Fr2AsCl5 [I4mm], bromine-for-chlorine substitution (site 2 of 2), 1 out of 20 by r²SCAN (remark: doubtful: the cell isn't fully relaxed) → energy of substitution 0.29 eV
WRh3 [P63/mmc], strontium-for-rhodium substitution, 1 out of 18 by HSE → density of electronic states g(E) within roughly 0.4 eV on either side of the Fermi level 0.512 states/eV per atom
Bi2GeO5 [Cm], arsenic-for-oxygen substitution (site 3 of 4), 1 out of 20 by AM05 → total magnetic moment per cell 1 Bohr magnetons, max. atomic spin moment m_s 0.334 Bohr magnetons
Zr5AlC2 [P-6m2], zinc-for-aluminum substitution, 1 out of 4 by BEEF-vdW → energy of substitution 0.62 eV